Computed values

When Sr3GaO in Pm-3m is calculated with HSE06 hybrid DFT, the volume per atom is 27 Å3/atom.

When SrAuGe in P-6m2 is calculated with PBEsol+SOC, the DOS within ~0.2 eV of EF is 0.440 states/eV per atom.